With LAK on r2SCAN geometries, we obtain for a Zn atom (bonded to 4 O; 3.19 Å from the defect) at interstitial H (charge -1; as H on metal; nearest metals Zn at 1.7 Å, Zn at 1.7 Å, Zn at 2.6 Å, In at 3.0 Å and Zn at 3.1 Å) in a-InZnO (In:Zn = 1:3) (remark: such values missed their lab check; a learned potential made the glass; usually not the lowest form at this charge; includes a lasting rearrangement of the glass) a nuclear quadrupole coupling constant C_Q of ⁶⁷Zn of -15.5 MHz.
With HSE06 on r2SCAN geometries, we obtain for a Zn atom (bonded to 4 O; 2.59 Å from the defect) (the higher in coupling of 2 such) at interstitial H (charge -1; as a hydroxyl; nearest metals Zn at 2.6 Å, Zn at 2.6 Å, Ga at 2.6 Å, Ga at 2.6 Å and In at 2.9 Å) in amorphous In-Ga-Zn oxide (In:Ga:Zn = 1:1:2) (remark: such values missed their lab check; a learned potential made the glass; metals trap two of the electrons, and in HSE06 such forms are almost never as stable as charge +1; includes a lasting rearrangement of the glass) a nuclear quadrupole coupling constant C_Q of ⁶⁷Zn of 22.2 MHz.
Calculations on a Zn atom (bonded to 4 O; 3.20 Å from the defect) at an O vacancy holding one H (charge -1; as H on metal; the missing O was bonded to 3 In and 1 Zn; nearest metals In at 1.7 Å, Zn at 2.1 Å, In at 2.5 Å, In at 2.6 Å and In at 3.4 Å) in amorphous In-Ga-Zn-O (In:Ga:Zn = 5:1:3) with LAK on r2SCAN geometries (remark: such values missed their lab check; a learned potential made the glass; it may ionize in a larger cell; metals trap two of the electrons, and in HSE06 such forms are almost never as stable as charge +1) yield a nuclear quadrupole coupling constant C_Q of ⁶⁷Zn of 18.0 MHz.
Calculations on a Zn atom (bonded to 5 O; to 4 O without the defect; 3.46 Å from the defect) at interstitial H (charge -1; as H on metal; nearest metals Zn at 1.7 Å, In at 1.9 Å, Zn at 2.7 Å, In at 2.9 Å and Ga at 3.3 Å) in am-InGaZnO4 with DFT (r2SCAN) (remark: such values missed their lab check; a learned potential made the glass; usually not the lowest form at this charge; includes a lasting rearrangement of the glass; the sign means little, as η is near 1) yield a nuclear quadrupole coupling constant C_Q of ⁶⁷Zn of 12.4 MHz and an asymmetry parameter of the nuclear quadrupole interaction of 0.99.